Relaxed structures from a DFT study of Si on P's site at the perfect screw dislocation in GaP (F-43m)

They can include metastable forms and reference structures, such as a clean host or a free molecule. Learned potentials proposed many of the starting structures, and made any amorphous part.

The defect in the dipole's cell (Ga288P287Si, charge +1), relaxed in r2SCAN:
576
Lattice="20.4179 -18.8984 1.9269 19.8643 18.8984 -1.9277 0 0 15.4207" pbc="T T T"
Ga 28.946 9.842 -0.947
P 13.311 8.979 -0.711
P 26.706 9.102 -0.731
Ga 13.305 6.621 -0.641
Ga 15.533 9.787 -0.57
Ga 24.451 13.036 -0.579
P 17.794 5.889 -0.48
P 24.477 5.959 -0.544
Ga 20.012 6.701 -0.467
P 20.007 9.06 -0.509
Ga 22.23 9.869 -0.549
P 15.532 12.148 -0.539
P 22.224 12.229 -0.491
Ga 17.752 12.958 -0.456
Ga 17.819 3.532 -0.337
P 17.731 15.317 -0.316
Ga 19.943 16.138 -0.289
P 13.641 -0.487 0.048
Ga 15.79 0.365 -0.036
Ga 22.337 0.427 -0.043
Ga 39.155 0.386 0.021
P 19.874 18.492 -0.034
Ga 5.567 0.458 0.096
P 24.718 -3.506 0.395
Ga 13.577 -2.842 0.37
P 5.476 2.804 0.37
Ga 34.605 3.491 0.395
Ga 26.954 -2.715 0.476
P 32.383 2.663 0.542
Ga 7.701 3.551 0.611
Ga 11.351 -6.052 0.738
P 11.396 -3.734 0.661
P 7.702 5.922 0.715
P 29.221 -6.681 0.823
Ga 30.087 6.684 0.849
P 30.082 9.045 0.932
Ga 9.933 6.664 1.034
P 9.94 9.032 0.957
P 9.09 -6.699 1.067
Ga 31.444 -5.917 1.161
P 31.414 -3.524 1.242
Ga 27.769 3.647 1.212
P 27.832 5.983 1.159
Ga 12.181 9.773 1.171
Ga 25.586 9.89 1.233
P 12.238 2.676 1.298
P 14.439 5.853 1.329
P 25.59 12.253 1.304
Ga 6.769 -2.663 1.448
Ga 16.661 6.657 1.425
Ga 23.353 6.737 1.394
P 16.657 9.017 1.373
P 23.357 9.095 1.364
Ga 18.879 9.826 1.419
Ga 14.406 12.933 1.373
P 4.557 -3.499 1.515
Ga 33.653 -2.799 1.52
P 10.305 -0.554 1.504
P 25.584 2.832 1.527
Ga 14.452 3.491 1.473
P 21.136 5.923 1.47
P 18.871 12.185 1.465
Ga 21.091 12.996 1.46
P 18.944 2.742 1.626
Ga 21.151 3.565 1.608
P 21.062 15.353 1.61
P 33.506 -0.441 1.818
Ga 12.442 0.352 1.849
P 23.428 -0.376 1.939
Ga 2.201 0.421 1.922
Ga 19.022 0.389 1.906
Ga 35.762 0.36 1.924
Ga 25.585 0.5 1.871
P 16.821 -0.436 1.954
P 6.69 -0.326 2.002
P 19.227 -16.156 2.195
Ga 21.443 -15.338 2.214
P 21.344 -3.543 2.215
Ga 16.886 -2.792 2.194
P 21.417 -12.978 2.349
P 14.674 -3.606 2.317
Ga 23.558 -2.731 2.259
P 35.731 2.71 2.278
Ga 4.363 3.584 2.309
Ga 16.947 -12.24 2.387
Ga 23.64 -12.176 2.425
P 16.937 -9.879 2.442
Ga 19.162 -9.074 2.398
P 19.15 -6.712 2.353
Ga 14.684 -5.964 2.442
Ga 21.372 -5.906 2.362
P 14.719 -13.043 2.476
P 23.637 -9.811 2.457
P 25.864 -6.643 2.523
Ga 10.198 -2.801 2.498
Ga 12.46 -9.108 2.645
Ga 25.863 -9.009 2.589
P 28.114 -3.485 2.56
P 8.826 2.882 2.624
Ga 31.277 3.495 2.586
P 12.461 -6.754 2.664
Ga 28.106 -5.878 2.7
P 31.22 5.86 2.709
Ga 8.747 0.562 2.897
Ga 28.951 9.854 2.91
P 11.08 5.866 3.027
P 32.604 -6.768 3.08
Ga 7.965 -5.861 3.055
P 28.986 2.868 3.068
Ga 11.078 3.494 3.124
Ga 26.701 6.743 3.126
P 13.302 9.008 3.145
P 26.711 9.1 3.13
P 7.989 -3.486 3.217
Ga 30.33 -2.854 3.246
Ga 13.308 6.642 3.216
P 24.475 5.962 3.319
P 20.003 9.052 3.346
Ga 15.53 9.796 3.283
Ga 22.226 9.863 3.307
P 15.525 12.159 3.312
Ga 24.448 13.028 3.271
P 34.811 -3.602 3.421
P 17.787 5.877 3.375
Ga 20.006 6.693 3.389
P 22.223 12.222 3.362
Ga 17.748 12.965 3.399
Ga 37.028 -2.79 3.549
Ga 3.41 -2.724 3.499
P 15.588 2.699 3.459
Ga 17.806 3.517 3.52
Ga 24.467 3.612 3.461
P 17.722 15.325 3.538
P 22.27 2.78 3.558
Ga 19.936 16.144 3.568
P 3.271 -0.379 3.829
P 36.965 -0.432 3.786
Ga 15.629 0.354 3.824
Ga 22.321 0.427 3.831
Ga 39.173 0.388 3.839
Ga 28.702 0.711 3.752
P 19.856 18.498 3.828
P 13.384 -0.461 3.922
P 20.14 -0.408 3.855
P 26.698 -0.369 3.859
Ga 5.451 0.426 3.915
Ga 32.606 0.381 3.904
P 22.566 -16.124 4.118
P 18.008 -3.583 4.135
Ga 20.217 -2.764 4.113
Ga 18.094 -15.379 4.151
Ga 13.526 -2.811 4.224
P 5.489 2.796 4.226
P 18.068 -13.017 4.295
Ga 20.293 -12.208 4.284
P 20.283 -9.846 4.328
P 22.497 -6.678 4.316
Ga 18.03 -5.942 4.275
P 24.687 -3.511 4.256
Ga 34.615 3.502 4.269
P 24.76 -12.956 4.359
Ga 13.598 -12.268 4.449
Ga 15.816 -9.109 4.386
Ga 22.508 -9.043 4.369
P 15.81 -6.75 4.356
Ga 24.723 -5.881 4.41
Ga 26.913 -2.74 4.377
P 30.487 -0.589 4.392
P 32.389 2.692 4.442
Ga 26.985 -12.173 4.532
P 13.59 -9.912 4.524
P 26.985 -9.813 4.539
P 11.28 -3.511 4.497
Ga 7.691 3.668 4.506
Ga 11.301 -5.905 4.587
P 7.685 5.999 4.584
P 29.232 -6.708 4.684
Ga 30.084 6.671 4.703
Ga 29.223 -9.072 4.761
P 9.943 9.041 4.815
P 30.08 9.035 4.781
P 9.081 -6.677 4.928
Ga 9.938 6.676 4.888
Ga 31.496 -6.067 5.002
P 27.842 5.936 5.013
P 31.54 -3.739 5.091
Ga 27.806 3.586 5.14
Ga 12.182 9.777 5.054
Ga 25.576 9.891 5.084
P 12.225 2.627 5.183
P 14.433 5.834 5.18
P 16.654 9.014 5.223
P 23.351 9.092 5.22
P 25.575 12.247 5.161
Ga 14.412 12.922 5.241
Ga 6.788 -2.7 5.276
Ga 14.445 3.466 5.337
P 21.131 5.922 5.326
Ga 16.656 6.649 5.279
Ga 23.347 6.735 5.255
Ga 18.878 9.825 5.272
P 18.874 12.187 5.316
Ga 21.096 13.001 5.311
P 4.563 -3.513 5.363
Ga 33.731 -2.843 5.373
P 25.592 2.803 5.386
Ga 8.719 0.519 5.513
P 18.94 2.741 5.48
Ga 21.147 3.565 5.467
P 21.071 15.361 5.458
P 33.789 -0.484 5.699
Ga 19.01 0.386 5.734
P 6.581 -0.375 5.79
P 16.817 -0.443 5.752
P 23.419 -0.381 5.797
Ga 2.199 0.422 5.805
Ga 35.946 0.366 5.779
Ga 25.593 0.461 5.762
Ga 12.353 0.316 5.917
P 19.227 -16.157 6.044
Ga 16.877 -2.797 6.035
Ga 21.443 -15.343 6.063
P 14.666 -3.614 6.14
P 21.335 -3.547 6.078
Ga 23.545 -2.732 6.131
P 35.762 2.706 6.132
Ga 4.361 3.583 6.149
P 21.418 -12.983 6.202
Ga 16.947 -12.238 6.247
P 19.148 -6.714 6.214
Ga 21.369 -5.908 6.222
P 14.72 -13.038 6.347
Ga 23.641 -12.18 6.28
P 16.935 -9.878 6.303
P 23.632 -9.819 6.311
Ga 19.16 -9.075 6.256
Ga 14.681 -5.973 6.283
Ga 25.861 -9.036 6.44
P 25.852 -6.672 6.374
P 28.096 -3.541 6.399
P 8.822 2.757 6.414
Ga 12.455 -9.114 6.467
P 12.452 -6.756 6.459
Ga 31.188 3.503 6.493
Ga 28.087 -5.91 6.55
Ga 10.197 -2.896 6.566
P 31.209 5.869 6.574
P 30.467 -0.62 6.654
Ga 28.945 9.839 6.763
Ga 7.944 -5.874 6.922
Ga 30.355 -2.952 6.926
P 10.291 -0.572 6.91
P 11.066 5.86 6.877
P 32.603 -6.763 6.988
P 28.963 2.744 7.002
Ga 11.039 3.494 6.953
Ga 26.694 6.748 6.964
P 13.312 8.975 6.997
P 26.704 9.098 6.971
P 7.949 -3.513 7.103
Ga 13.306 6.617 7.067
Ga 15.534 9.783 7.139
Ga 24.448 13.04 7.129
P 17.792 5.889 7.231
P 24.475 5.95 7.169
Ga 20.009 6.702 7.245
P 20.004 9.061 7.202
Ga 22.226 9.873 7.162
P 15.535 12.144 7.171
P 22.222 12.232 7.219
P 34.821 -3.617 7.309
Ga 3.422 -2.714 7.348
P 15.611 2.706 7.321
Ga 24.48 3.595 7.323
Ga 17.754 12.956 7.254
Ga 37.033 -2.797 7.419
P 22.27 2.777 7.413
Ga 17.817 3.532 7.375
P 17.735 15.315 7.395
Ga 19.947 16.138 7.421
Ga 32.539 0.318 7.563
P 3.351 -0.366 7.689
P 20.105 -0.405 7.711
P 26.705 -0.386 7.694
P 36.984 -0.442 7.695
Ga 15.79 0.364 7.676
Ga 22.3 0.423 7.687
Ga 39.176 0.388 7.722
P 19.879 18.492 7.675
P 13.64 -0.488 7.759
Ga 5.568 0.458 7.805
P 22.562 -16.121 7.976
Ga 18.111 -15.369 8.008
P 17.989 -3.578 7.99
Ga 20.2 -2.761 7.968
Ga 28.842 0.518 7.957
P 18.076 -13.013 8.15
Ga 20.298 -12.207 8.138
Ga 18.019 -5.938 8.13
P 24.696 -3.525 8.107
Ga 13.577 -2.843 8.081
P 5.476 2.804 8.08
Ga 34.597 3.474 8.111
P 24.762 -12.955 8.217
P 20.285 -9.847 8.182
Ga 15.806 -9.103 8.243
Ga 22.509 -9.045 8.225
P 15.796 -6.742 8.212
P 22.498 -6.683 8.171
Ga 26.917 -2.718 8.212
Ga 13.583 -12.251 8.312
Ga 24.723 -5.887 8.264
P 32.371 2.632 8.264
Ga 7.701 3.55 8.321
Ga 26.982 -12.155 8.417
P 13.572 -9.885 8.38
P 26.986 -9.799 8.409
Ga 11.35 -6.053 8.449
P 11.395 -3.736 8.371
P 7.701 5.92 8.426
P 29.228 -6.693 8.54
Ga 29.229 -9.063 8.622
Ga 30.08 6.692 8.563
P 30.084 9.052 8.643
Ga 9.933 6.661 8.745
P 9.94 9.027 8.669
P 9.089 -6.701 8.776
Ga 31.457 -5.946 8.87
Ga 27.828 3.668 8.925
P 27.828 6 8.857
Ga 12.183 9.763 8.881
Ga 25.583 9.897 8.934
P 31.453 -3.561 8.959
P 12.237 2.676 9.009
P 14.438 5.854 9.04
P 25.589 12.259 9.009
Ga 16.66 6.657 9.137
Ga 23.352 6.739 9.102
P 16.655 9.018 9.086
P 23.355 9.097 9.071
Ga 18.877 9.827 9.131
Ga 14.408 12.924 9.086
P 4.555 -3.497 9.224
Ga 33.691 -2.823 9.229
Ga 6.768 -2.662 9.159
P 10.304 -0.554 9.214
P 25.627 2.797 9.232
Ga 14.451 3.492 9.185
P 21.135 5.924 9.18
P 18.869 12.187 9.178
Ga 21.089 12.998 9.172
P 18.942 2.742 9.339
Ga 21.15 3.565 9.321
P 21.059 15.355 9.324
P 33.591 -0.469 9.52
P 23.414 -0.381 9.645
Ga 2.205 0.421 9.632
Ga 12.442 0.352 9.559
Ga 19.016 0.39 9.627
Ga 25.596 0.428 9.578
Ga 35.819 0.358 9.622
P 16.818 -0.436 9.67
P 6.688 -0.325 9.713
P 19.232 -16.156 9.904
Ga 21.446 -15.337 9.923
P 21.334 -3.549 9.925
Ga 16.885 -2.792 9.908
P 14.673 -3.605 10.028
Ga 23.545 -2.732 9.971
P 35.741 2.706 9.988
Ga 4.364 3.583 10.02
P 21.418 -12.978 10.059
Ga 16.942 -12.248 10.099
Ga 23.641 -12.176 10.136
Ga 19.158 -9.079 10.108
P 19.146 -6.717 10.063
Ga 21.367 -5.91 10.073
P 14.713 -13.056 10.19
P 16.932 -9.885 10.152
P 23.636 -9.812 10.167
P 25.866 -6.647 10.231
Ga 14.684 -5.963 10.154
P 28.135 -3.491 10.249
Ga 10.198 -2.8 10.208
Ga 25.862 -9.01 10.3
P 8.826 2.882 10.335
Ga 31.23 3.51 10.319
Ga 12.46 -9.106 10.356
P 12.461 -6.752 10.374
Ga 28.105 -5.871 10.407
P 31.227 5.877 10.418
Ga 28.914 0.569 10.524
Ga 8.745 0.561 10.607
Ga 28.951 9.864 10.617
P 11.079 5.866 10.739
P 32.61 -6.783 10.793
Ga 7.964 -5.859 10.763
P 28.974 2.892 10.802
Ga 11.077 3.494 10.835
Ga 26.694 6.772 10.816
P 26.708 9.121 10.831
P 7.989 -3.484 10.926
Ga 30.37 -2.829 10.925
Ga 13.307 6.643 10.929
P 13.3 9.009 10.861
P 24.479 5.96 11.019
Ga 15.528 9.797 10.997
Ga 22.226 9.865 11.016
P 15.521 12.159 11.031
Ga 24.448 13.027 10.981
P 34.818 -3.614 11.143
Ga 24.486 3.603 11.135
P 17.786 5.879 11.087
Ga 20.006 6.695 11.099
P 20.004 9.054 11.056
P 22.223 12.223 11.072
Ga 17.744 12.965 11.113
Ga 3.408 -2.724 11.212
P 15.587 2.701 11.171
Ga 17.805 3.519 11.231
Ga 37.03 -2.795 11.263
P 22.281 2.782 11.263
P 17.716 15.326 11.257
Ga 19.93 16.143 11.284
P 3.268 -0.378 11.543
P 36.979 -0.437 11.502
P 26.862 -0.32 11.492
Ga 15.628 0.356 11.538
Ga 22.337 0.429 11.541
P 19.849 18.498 11.549
P 13.383 -0.459 11.634
P 20.151 -0.405 11.571
Ga 32.641 0.343 11.568
Ga 5.448 0.426 11.627
Ga 39.181 0.387 11.553
P 22.567 -16.124 11.829
P 18.011 -3.58 11.847
Ga 20.222 -2.761 11.825
P 30.515 -0.582 11.792
Ga 18.099 -15.377 11.861
Ga 13.527 -2.808 11.935
P 5.488 2.796 11.938
P 18.071 -13.016 12.005
Ga 20.295 -12.206 11.995
P 20.284 -9.844 12.037
P 22.501 -6.674 12.023
Ga 18.033 -5.94 11.986
P 24.704 -3.501 11.95
Ga 26.922 -2.675 12.028
Ga 34.614 3.5 11.978
P 24.76 -12.957 12.069
Ga 15.819 -9.105 12.097
Ga 22.509 -9.039 12.078
P 15.813 -6.747 12.066
Ga 24.727 -5.87 12.114
P 32.399 2.673 12.129
Ga 13.6 -12.261 12.161
Ga 26.985 -12.173 12.242
P 13.595 -9.906 12.234
P 26.984 -9.815 12.249
P 11.28 -3.507 12.207
Ga 7.691 3.669 12.217
Ga 11.302 -5.9 12.297
P 7.685 6 12.295
P 29.229 -6.709 12.391
Ga 30.085 6.695 12.402
Ga 29.22 -9.069 12.469
P 9.941 9.045 12.526
P 30.084 9.054 12.489
P 9.082 -6.669 12.637
Ga 9.937 6.68 12.599
Ga 31.495 -6.068 12.708
Ga 27.802 3.663 12.743
P 27.832 5.999 12.706
P 31.532 -3.759 12.789
Ga 12.178 9.785 12.769
Ga 25.578 9.891 12.796
P 12.225 2.628 12.894
P 14.432 5.836 12.893
P 16.655 9.014 12.936
P 23.353 9.092 12.928
P 25.576 12.247 12.873
Ga 6.788 -2.699 12.987
Ga 14.444 3.468 13.048
P 21.135 5.923 13.034
Ga 16.656 6.651 12.991
Ga 23.352 6.735 12.954
Ga 18.878 9.826 12.983
P 18.873 12.187 13.028
Ga 14.401 12.931 12.957
Ga 21.096 13 13.023
P 4.563 -3.514 13.074
Ga 33.708 -2.844 13.083
P 25.611 2.83 13.075
Ga 8.718 0.52 13.224
P 18.943 2.742 13.188
Ga 21.151 3.566 13.167
P 21.071 15.36 13.17
P 33.782 -0.486 13.414
Ga 19.017 0.388 13.445
Ga 25.674 0.481 13.359
P 6.58 -0.375 13.501
P 16.823 -0.441 13.464
P 23.485 -0.368 13.492
Ga 2.193 0.42 13.521
Ga 35.934 0.355 13.49
Ga 12.351 0.317 13.629
Ga 16.881 -2.794 13.747
P 19.229 -16.158 13.755
Ga 21.443 -15.344 13.774
P 21.354 -3.537 13.786
Ga 23.572 -2.723 13.827
P 35.763 2.703 13.841
P 21.418 -12.984 13.912
P 19.155 -6.708 13.924
Ga 21.378 -5.9 13.93
P 14.67 -3.61 13.851
Ga 4.36 3.583 13.86
Ga 16.95 -12.236 13.957
Ga 23.64 -12.18 13.991
P 16.94 -9.874 14.013
P 23.629 -9.82 14.021
Ga 19.165 -9.07 13.966
Ga 14.685 -5.968 13.993
P 14.724 -13.037 14.054
Ga 25.856 -9.037 14.149
P 25.846 -6.675 14.078
P 28.083 -3.545 14.069
Si 30.475 -0.597 14.104
P 8.821 2.758 14.125
Ga 12.46 -9.104 14.175
P 12.456 -6.747 14.169
Ga 28.074 -5.902 14.248
Ga 31.237 3.524 14.16
Ga 10.198 -2.895 14.277
P 31.214 5.887 14.27
Ga 7.945 -5.873 14.633
Ga 30.326 -2.901 14.587
P 10.291 -0.571 14.621
P 11.066 5.862 14.588
P 32.594 -6.756 14.705
Ga 28.646 0.655 14.732
P 28.936 2.928 14.655
Ga 11.038 3.495 14.663
Ga 26.698 6.752 14.677
P 7.949 -3.512 14.814
P 34.8 -3.608 15.027
P 15.613 2.706 15.031
Ga 24.471 3.607 14.996
Ga 37.013 -2.794 15.135
Ga 3.422 -2.716 15.06
P 22.271 2.78 15.116
Ga 32.431 0.338 15.253
P 3.35 -0.367 15.401
P 20.131 -0.4 15.415
P 36.956 -0.44 15.421
P 26.724 -0.353 15.452
P 22.56 -16.122 15.688
Ga 18.108 -15.37 15.717
P 17.999 -3.572 15.699
Ga 20.213 -2.756 15.675
Ga 20.3 -12.204 15.848
Ga 18.026 -5.933 15.84
P 18.078 -13.011 15.86
P 24.762 -12.955 15.927
P 20.289 -9.843 15.893
Ga 22.513 -9.039 15.934
P 15.802 -6.736 15.922
P 22.506 -6.674 15.881
Ga 13.591 -12.24 16.015
Ga 15.811 -9.097 15.952
Ga 24.733 -5.876 15.969
Ga 26.982 -12.153 16.127
P 13.577 -9.876 16.088
P 26.985 -9.796 16.118
Ga 29.226 -9.054 16.331
